Simulation summary

Crystal & Space group & Functional & Superconducting temperature by isotropic Eliashberg theory [K] \\
\hline
Ti$_{5}$Ge$_{3}$ & P6$_{3}$/mcm & isotropic Eliashberg theory in r2SCAN & 0.0 \\